Calculated properties

ωB97X-D3(BJ) gives gaseous S(NHMe)(NEtMe) (name: (ethylmethylamido)(methylamido)sulfur) a Hirshfeld charge on the S atom of 0.06 e, a Hirshfeld charge on the methylamido ligand of -0.02 e and a Hirshfeld charge on the ethylmethylamido ligand of -0.03 e.